Relaxed structures from a DFT study of Te on Sb's site at the Ga core of the 30° Shockley partial in GaSb (F-43m)

They can include metastable forms and reference structures, such as a clean host or a free molecule. Learned potentials proposed many of the starting structures, and made any amorphous part.

The defect in the dipole's cell (Ga288Sb287Te, charge -1), relaxed in r2SCAN:
576
Lattice="23.1983 -21.2788 1.0439 21.9976 21.2788 -0.9209 0 0 17.3492" pbc="T T T"
Sb 13.519 10.178 -0.389
Ga 31.073 11.067 -0.31
Sb 18.605 6.635 -0.191
Sb 26.128 6.624 -0.162
Ga 21.113 7.51 -0.157
Ga 28.62 7.506 -0.221
Sb 21.088 10.166 -0.171
Sb 28.591 10.157 -0.224
Ga 23.592 11.046 -0.166
Ga 16.04 11.056 -0.248
Sb 16.071 13.725 -0.224
Ga 26.094 14.588 -0.162
Sb 23.71 3.083 -0.072
Ga 18.673 3.981 -0.113
Ga 26.199 3.972 -0.103
Sb 23.595 13.702 -0.13
Ga 18.595 14.596 -0.143
Sb 26.123 17.243 -0.08
Sb 18.665 17.255 -0.048
Ga 21.185 18.156 -0.023
Sb 21.342 -0.452 0.077
Ga 16.461 0.448 0.072
Ga 23.83 0.431 0.053
Sb 14.019 -0.486 0.171
Ga 14.039 -3.144 0.318
Ga 29.065 -3.097 0.258
Sb 34.226 -3.884 0.431
Ga 11.61 -6.823 0.506
Ga 34.209 -6.57 0.538
Sb 11.627 -4.212 0.516
Sb 9.08 -7.582 0.643
Ga 6.611 -3.132 0.777
Ga 36.762 -3.047 0.938
Sb 6.648 -0.458 0.936
Ga 4.213 0.479 1.043
Sb 44.593 -0.457 1.175
Ga 42.121 0.456 1.25
Sb 4.561 3.118 1.286
Sb 36.918 -0.395 1.409
Ga 7.116 3.983 1.354
Sb 7.18 6.645 1.466
Ga 37.305 4.078 1.638
Sb 37.353 6.711 1.662
Ga 9.718 7.498 1.686
Sb 12.366 3.037 1.841
Sb 34.826 3.23 1.829
Ga 32.357 7.567 1.8
Sb 32.341 10.204 1.829
Ga 12.256 11.094 1.754
Sb 14.811 6.631 1.868
Sb 29.885 6.637 1.936
Sb 17.312 10.177 1.934
Sb 10.365 -0.672 2.016
Ga 14.866 3.971 1.971
Ga 29.943 3.984 2.004
Sb 22.374 6.624 2.02
Ga 17.326 7.516 1.962
Ga 24.873 7.505 2.009
Sb 24.843 10.158 1.998
Ga 27.339 11.038 1.954
Ga 19.826 11.052 1.995
Sb 19.843 13.711 2.029
Sb 27.333 13.688 1.986
Ga 22.352 14.596 2.049
Sb 32.517 -0.434 2.124
Sb 19.946 3.09 2.078
Sb 27.462 3.088 2.066
Ga 22.444 3.97 2.086
Sb 22.405 17.253 2.138
Ga 24.91 18.152 2.116
Sb 25.134 -0.455 2.21
Ga 20.099 0.442 2.249
Ga 27.624 0.435 2.162
Ga 22.767 -17.263 2.337
Sb 17.613 -0.451 2.3
Ga 12.738 0.437 2.288
Sb 20.262 -18.161 2.378
Sb 22.834 -14.609 2.422
Ga 25.347 -13.725 2.431
Ga 22.833 -6.64 2.436
Sb 22.772 -3.988 2.369
Ga 17.754 -3.103 2.402
Ga 25.273 -3.107 2.37
Ga 17.85 -13.699 2.495
Sb 17.854 -11.053 2.521
Sb 25.37 -11.068 2.463
Ga 20.354 -10.173 2.469
Ga 27.886 -10.189 2.509
Sb 20.331 -7.522 2.455
Sb 27.879 -7.53 2.485
Ga 15.316 -6.661 2.543
Sb 15.274 -4.01 2.494
Sb 30.352 -3.979 2.468
Ga 32.858 -3.052 2.528
Ga 30.393 -6.64 2.568
Ga 10.338 -3.259 2.624
Sb 32.943 -11.1 2.675
Ga 12.848 -10.217 2.663
Sb 12.835 -7.577 2.698
Sb 35.479 -7.504 2.738
Ga 34.795 0.721 2.666
Ga 7.827 -6.715 2.83
Sb 7.844 -4.074 2.891
Ga 38.008 -6.655 2.98
Ga 8.103 0.455 2.995
Sb 38.07 -3.992 3.072
Ga 40.615 -3.125 3.172
Sb 3.047 -0.46 3.216
Ga 0.575 0.457 3.281
Sb 40.888 -0.469 3.397
Ga 38.427 0.408 3.499
Sb 8.426 3.07 3.508
Sb 38.537 3.095 3.733
Ga 10.996 3.878 3.936
Sb 10.994 6.57 3.886
Ga 36.106 7.571 3.851
Sb 13.519 10.178 3.949
Ga 33.617 4.178 3.99
Sb 33.587 6.784 3.982
Ga 13.512 7.497 4.011
Ga 31.092 11.054 4.025
Sb 18.598 6.629 4.147
Ga 28.631 7.52 4.112
Sb 28.598 10.169 4.111
Ga 16.039 11.059 4.092
Sb 16.063 13.727 4.119
Sb 16.155 3.088 4.181
Sb 31.204 3.095 4.154
Ga 18.666 3.972 4.229
Ga 26.203 3.971 4.231
Sb 26.14 6.625 4.172
Ga 21.107 7.508 4.182
Sb 21.088 10.166 4.164
Ga 23.593 11.049 4.171
Sb 23.605 13.707 4.204
Ga 18.585 14.596 4.202
Ga 26.109 14.595 4.174
Ga 31.27 0.414 4.301
Sb 23.715 3.086 4.262
Sb 18.644 17.255 4.298
Sb 26.159 17.253 4.252
Ga 21.162 18.153 4.322
Sb 21.398 -0.452 4.402
Sb 28.804 -0.455 4.386
Ga 16.295 0.445 4.44
Ga 23.883 0.436 4.375
Sb 23.994 -18.161 4.498
Ga 26.517 -17.264 4.509
Ga 21.51 -3.103 4.53
Ga 19.02 -17.264 4.565
Sb 19.084 -14.609 4.641
Sb 26.595 -14.608 4.602
Ga 21.585 -13.721 4.6
Sb 21.6 -11.065 4.633
Ga 24.108 -10.184 4.629
Sb 24.09 -7.528 4.613
Ga 26.6 -6.652 4.639
Ga 19.078 -6.643 4.627
Sb 19.02 -3.992 4.566
Sb 26.542 -3.997 4.561
Ga 29.047 -3.101 4.601
Sb 13.798 -0.483 4.563
Ga 29.121 -13.729 4.67
Sb 29.157 -11.065 4.69
Ga 16.606 -10.178 4.702
Sb 16.585 -7.532 4.696
Ga 14.013 -3.127 4.661
Sb 14.118 -11.079 4.798
Ga 31.683 -10.181 4.819
Sb 31.698 -7.504 4.759
Sb 34.247 -3.881 4.758
Ga 11.547 -6.649 4.854
Ga 34.217 -6.567 4.867
Sb 11.525 -3.982 4.869
Sb 9.074 -7.578 4.981
Ga 6.67 -3.144 5.106
Ga 36.81 -3.084 5.246
Sb 6.912 -0.48 5.211
Ga 34.895 0.704 5.178
Ga 4.413 0.453 5.334
Sb 44.51 -0.458 5.549
Ga 42.036 0.454 5.628
Sb 4.587 3.109 5.613
Sb 37.181 -0.461 5.679
Ga 7.13 3.976 5.674
Sb 7.191 6.641 5.792
Ga 37.337 4.07 5.916
Sb 37.363 6.705 5.991
Ga 9.725 7.497 6.018
Sb 34.871 3.202 6.073
Ga 12.255 11.096 6.09
Sb 12.327 3.022 6.194
Sb 14.799 6.617 6.211
Ga 32.35 7.577 6.186
Sb 32.339 10.212 6.19
Ga 14.845 3.95 6.316
Ga 29.932 3.99 6.299
Sb 29.878 6.643 6.275
Ga 17.317 7.506 6.301
Ga 24.876 7.503 6.341
Sb 17.311 10.169 6.269
Sb 24.841 10.156 6.333
Ga 19.826 11.046 6.331
Ga 27.338 11.033 6.293
Sb 27.327 13.682 6.331
Sb 32.741 -0.377 6.398
Sb 19.952 3.09 6.413
Sb 27.455 3.089 6.407
Ga 22.449 3.97 6.422
Sb 22.377 6.624 6.354
Sb 19.848 13.706 6.361
Ga 22.357 14.595 6.381
Ga 24.921 18.158 6.439
Ga 20.126 0.442 6.546
Ga 27.575 0.436 6.548
Sb 22.415 17.253 6.463
Sb 17.646 -0.456 6.57
Sb 25.099 -0.458 6.579
Sb 20.244 -18.162 6.717
Ga 22.753 -17.262 6.679
Sb 22.766 -3.99 6.712
Ga 17.758 -3.107 6.726
Ga 25.266 -3.109 6.711
Sb 22.827 -14.608 6.761
Ga 17.855 -13.699 6.825
Ga 25.34 -13.718 6.77
Sb 25.37 -11.061 6.799
Ga 20.354 -10.173 6.809
Ga 27.888 -10.182 6.849
Sb 20.328 -7.522 6.799
Sb 27.888 -7.52 6.82
Ga 22.829 -6.643 6.778
Sb 15.279 -4.015 6.814
Sb 30.374 -3.958 6.796
Ga 32.884 -3.013 6.839
Ga 12.576 0.426 6.785
Sb 17.856 -11.053 6.86
Ga 15.322 -6.664 6.869
Ga 30.406 -6.624 6.899
Sb 32.944 -11.102 7.012
Ga 12.848 -10.219 6.966
Sb 12.839 -7.581 6.964
Sb 35.473 -7.502 7.077
Ga 10.307 -3.254 7.147
Ga 7.82 -6.725 7.174
Ga 38.001 -6.655 7.329
Sb 7.819 -4.087 7.263
Sb 38.052 -3.99 7.431
Ga 40.592 -3.118 7.521
Sb 3.102 -0.452 7.477
Ga 7.932 0.478 7.5
Ga 0.628 0.458 7.559
Sb 10.29 -0.665 7.761
Sb 40.773 -0.454 7.79
Ga 38.296 0.495 7.918
Sb 8.387 3.088 7.863
Sb 38.51 3.149 8.079
Sb 10.984 6.576 8.228
Ga 36.107 7.57 8.181
Ga 10.974 3.888 8.286
Ga 33.634 4.01 8.293
Sb 33.626 6.666 8.307
Ga 13.505 7.499 8.35
Sb 13.518 10.178 8.284
Ga 16.042 11.05 8.429
Ga 31.074 11.066 8.367
Ga 31.403 0.487 8.541
Sb 16.174 3.085 8.515
Sb 31.17 3.126 8.477
Sb 18.605 6.635 8.483
Sb 26.129 6.624 8.513
Ga 21.114 7.51 8.517
Ga 28.621 7.506 8.453
Sb 21.088 10.166 8.503
Sb 28.592 10.156 8.451
Ga 23.592 11.046 8.508
Sb 16.074 13.717 8.45
Sb 23.595 13.702 8.544
Ga 18.596 14.593 8.533
Ga 26.094 14.588 8.512
Sb 23.711 3.083 8.603
Ga 18.673 3.981 8.562
Ga 26.2 3.972 8.571
Sb 26.122 17.243 8.593
Sb 18.667 17.253 8.618
Sb 28.915 -0.446 8.684
Ga 16.462 0.448 8.746
Ga 23.832 0.431 8.73
Ga 21.187 18.154 8.651
Sb 24.004 -18.161 8.825
Ga 26.526 -17.265 8.834
Sb 14.019 -0.485 8.845
Sb 21.343 -0.452 8.753
Ga 19.017 -17.261 8.907
Sb 26.599 -14.609 8.93
Ga 21.582 -13.721 8.94
Sb 24.098 -7.526 8.949
Sb 19.005 -3.989 8.907
Sb 26.552 -3.988 8.894
Ga 21.498 -3.103 8.869
Ga 29.061 -3.097 8.927
Sb 19.079 -14.606 8.98
Ga 29.128 -13.739 9.001
Sb 21.603 -11.065 8.971
Sb 29.158 -11.071 9.025
Ga 16.594 -10.183 9.039
Ga 24.111 -10.182 8.967
Sb 16.568 -7.534 9.037
Ga 19.063 -6.642 8.967
Ga 26.609 -6.645 8.974
Ga 14.039 -3.144 8.993
Sb 14.096 -11.062 9.134
Sb 31.691 -7.504 9.097
Sb 34.223 -3.881 9.092
Ga 31.681 -10.183 9.155
Ga 11.609 -6.823 9.182
Ga 34.208 -6.568 9.205
Sb 11.627 -4.212 9.191
Sb 9.08 -7.583 9.319
Ga 6.61 -3.132 9.451
Ga 36.764 -3.061 9.591
Sb 6.647 -0.458 9.61
Ga 4.212 0.479 9.717
Sb 44.594 -0.459 9.854
Ga 42.121 0.451 9.912
Sb 4.56 3.118 9.96
Ga 7.116 3.983 10.028
Sb 36.936 -0.405 10.054
Sb 7.18 6.645 10.141
Ga 37.311 4.062 10.286
Sb 37.355 6.699 10.332
Ga 9.717 7.499 10.361
Ga 12.256 11.093 10.428
Sb 12.365 3.038 10.516
Sb 34.829 3.225 10.5
Sb 14.81 6.631 10.543
Ga 32.359 7.562 10.476
Sb 32.342 10.201 10.505
Ga 14.866 3.971 10.645
Sb 29.885 6.638 10.612
Ga 17.326 7.514 10.638
Sb 17.313 10.174 10.611
Ga 27.339 11.038 10.628
Sb 10.365 -0.672 10.689
Sb 27.464 3.089 10.741
Ga 29.944 3.984 10.676
Sb 22.373 6.624 10.695
Ga 24.873 7.505 10.683
Sb 24.842 10.158 10.672
Ga 19.827 11.05 10.67
Sb 19.844 13.709 10.704
Sb 27.333 13.688 10.661
Ga 22.353 14.595 10.725
Sb 32.518 -0.429 10.795
Ga 27.628 0.436 10.84
Sb 19.945 3.09 10.753
Ga 22.444 3.97 10.76
Sb 22.406 17.252 10.813
Ga 24.912 18.152 10.791
Sb 25.137 -0.455 10.887
Ga 20.099 0.442 10.924
Sb 20.261 -18.165 11.045
Ga 22.766 -17.264 11.011
Sb 22.772 -3.988 11.044
Ga 25.273 -3.107 11.045
Sb 17.613 -0.451 10.974
Ga 12.737 0.438 10.962
Sb 22.833 -14.61 11.095
Ga 25.346 -13.726 11.105
Sb 25.369 -11.069 11.136
Ga 20.353 -10.175 11.143
Sb 20.331 -7.523 11.13
Ga 22.833 -6.641 11.111
Sb 30.345 -3.98 11.138
Ga 17.755 -3.103 11.077
Ga 17.849 -13.704 11.165
Sb 17.854 -11.057 11.194
Ga 27.885 -10.19 11.184
Sb 27.878 -7.53 11.158
Ga 15.315 -6.661 11.218
Ga 30.393 -6.641 11.24
Sb 15.274 -4.01 11.169
Ga 32.848 -3.048 11.181
Sb 32.943 -11.099 11.35
Ga 12.848 -10.217 11.337
Ga 10.338 -3.259 11.298
Ga 34.821 0.699 11.278
Sb 12.835 -7.577 11.373
Sb 35.478 -7.503 11.408
Ga 7.827 -6.714 11.505
Sb 7.843 -4.073 11.565
Ga 38.011 -6.668 11.654
Sb 38.086 -3.999 11.72
Ga 8.103 0.455 11.669
Ga 40.631 -3.137 11.847
Sb 3.05 -0.46 11.892
Ga 0.579 0.457 11.956
Sb 40.905 -0.48 12.082
Ga 38.46 0.439 12.083
Sb 8.425 3.071 12.182
Sb 38.534 3.106 12.409
Ga 36.109 7.564 12.519
Ga 10.995 3.879 12.612
Sb 10.993 6.571 12.561
Sb 13.519 10.177 12.623
Ga 33.622 4.167 12.666
Sb 33.591 6.775 12.658
Ga 13.512 7.497 12.686
Ga 31.092 11.055 12.699
Sb 31.205 3.096 12.829
Sb 18.598 6.628 12.823
Sb 26.14 6.625 12.847
Ga 28.631 7.52 12.786
Sb 21.088 10.165 12.84
Sb 28.597 10.169 12.786
Ga 23.593 11.048 12.845
Ga 16.039 11.056 12.769
Sb 16.065 13.726 12.796
Ga 26.109 14.594 12.848
Sb 16.154 3.089 12.856
Sb 23.715 3.086 12.937
Ga 18.666 3.971 12.904
Ga 26.203 3.971 12.906
Ga 21.107 7.507 12.856
Sb 23.606 13.706 12.879
Ga 18.589 14.59 12.878
Sb 26.16 17.253 12.927
Ga 23.882 0.436 13.049
Ga 31.282 0.417 12.982
Sb 18.651 17.25 12.976
Ga 21.168 18.151 12.998
Sb 21.397 -0.452 13.076
Sb 28.814 -0.454 13.064
Ga 16.294 0.445 13.115
Sb 23.994 -18.162 13.171
Ga 19.029 -17.268 13.235
Ga 26.517 -17.264 13.183
Sb 19.02 -3.993 13.241
Sb 26.544 -3.996 13.236
Ga 21.511 -3.104 13.205
Sb 13.797 -0.482 13.238
Sb 19.082 -14.612 13.313
Sb 26.595 -14.608 13.276
Ga 21.585 -13.723 13.274
Ga 29.12 -13.729 13.345
Sb 21.599 -11.067 13.307
Ga 24.108 -10.184 13.303
Sb 24.09 -7.529 13.288
Ga 26.602 -6.652 13.314
Ga 19.078 -6.644 13.302
Ga 14.013 -3.126 13.335
Ga 29.049 -3.1 13.275
Sb 29.156 -11.065 13.364
Ga 16.606 -10.18 13.375
Sb 16.584 -7.533 13.37
Sb 31.696 -7.504 13.433
Sb 34.218 -3.885 13.424
Sb 14.119 -11.083 13.471
Ga 31.683 -10.183 13.494
Ga 11.547 -6.649 13.528
Ga 34.218 -6.579 13.543
Sb 11.524 -3.981 13.544
Sb 9.073 -7.577 13.655
Ga 6.67 -3.143 13.781
Ga 34.862 0.717 13.794
Ga 36.796 -3.2 13.906
Sb 6.914 -0.48 13.886
Ga 4.416 0.453 14.009
Sb 44.514 -0.459 14.225
Ga 42.046 0.467 14.306
Sb 4.588 3.109 14.287
Ga 7.13 3.976 14.349
Te 37.224 -0.464 14.357
Sb 7.191 6.641 14.467
Ga 37.334 4.076 14.593
Sb 37.364 6.71 14.666
Ga 9.725 7.497 14.693
Sb 34.877 3.196 14.759
Ga 12.256 11.093 14.766
Sb 12.326 3.023 14.87
Sb 14.799 6.617 14.886
Sb 29.877 6.643 14.95
Ga 32.349 7.577 14.858
Sb 17.311 10.169 14.946
Sb 32.339 10.212 14.863
Ga 14.844 3.95 14.992
Ga 29.932 3.99 14.977
Sb 22.376 6.624 15.029
Ga 17.317 7.506 14.976
Ga 24.875 7.503 15.016
Sb 24.841 10.156 15.008
Ga 19.826 11.045 15.007
Ga 27.338 11.033 14.968
Sb 19.85 13.704 15.039
Sb 27.327 13.682 15.005
Sb 32.755 -0.39 15.083
Sb 19.952 3.09 15.087
Sb 27.455 3.089 15.081
Ga 22.448 3.97 15.096
Ga 22.358 14.594 15.057
Sb 22.417 17.252 15.141
Ga 24.923 18.158 15.114
Sb 17.645 -0.456 15.245
Ga 20.125 0.441 15.22
Ga 27.576 0.436 15.223
Sb 25.099 -0.459 15.252
Sb 20.249 -18.153 15.393
Ga 22.761 -17.26 15.353
Sb 22.829 -14.606 15.436
Ga 25.341 -13.717 15.445
Sb 22.768 -3.99 15.387
Ga 17.758 -3.107 15.4
Ga 25.268 -3.11 15.386
Ga 17.859 -13.7 15.499
Sb 17.856 -11.053 15.534
Sb 25.371 -11.061 15.474
Ga 20.355 -10.174 15.483
Ga 27.889 -10.181 15.523
Sb 20.328 -7.522 15.474
Sb 27.889 -7.52 15.495
Ga 15.322 -6.664 15.543
Ga 22.83 -6.643 15.453
Sb 15.279 -4.015 15.488
Sb 30.374 -3.959 15.472
Ga 32.887 -3.025 15.533
Ga 12.576 0.427 15.461
Ga 12.848 -10.22 15.638
Sb 12.839 -7.582 15.638
Ga 30.408 -6.625 15.576
Sb 32.944 -11.102 15.687
Sb 35.471 -7.504 15.755
Ga 7.82 -6.725 15.848
Ga 10.307 -3.253 15.822
Sb 7.819 -4.087 15.938
Ga 37.997 -6.654 16.001
Sb 38.055 -3.978 16.125
Ga 40.599 -3.123 16.196
Sb 3.105 -0.452 16.151
Ga 0.632 0.46 16.235
Ga 7.932 0.478 16.175
Sb 10.29 -0.664 16.438
Sb 40.78 -0.456 16.459
Sb 8.387 3.088 16.537
Ga 38.342 0.548 16.722
Sb 38.514 3.193 16.768
Sb 10.985 6.576 16.903
Ga 36.105 7.573 16.858
Ga 10.973 3.888 16.962
Ga 33.631 4.014 16.98
Sb 33.624 6.669 16.979
Ga 13.506 7.5 17.025
Ga 31.408 0.485 17.226
Sb 16.173 3.085 17.19
Sb 31.17 3.124 17.153
Sb 28.917 -0.446 17.356
Sb 24.007 -18.16 17.501
Ga 26.528 -17.265 17.509
Ga 21.498 -3.103 17.544
Ga 19.034 -17.249 17.587
Sb 26.6 -14.609 17.604
Ga 21.587 -13.716 17.616
Sb 21.606 -11.062 17.646
Ga 24.113 -10.18 17.642
Sb 24.099 -7.524 17.624
Ga 19.063 -6.642 17.642
Ga 26.611 -6.644 17.649
Sb 19.005 -3.989 17.581
Sb 26.555 -3.987 17.57
Sb 19.083 -14.596 17.658
Ga 29.128 -13.739 17.675
Sb 29.158 -11.071 17.7
Ga 16.594 -10.183 17.714
Sb 16.568 -7.534 17.711
Sb 14.095 -11.06 17.808
Ga 31.682 -10.184 17.83
Sb 31.691 -7.505 17.774
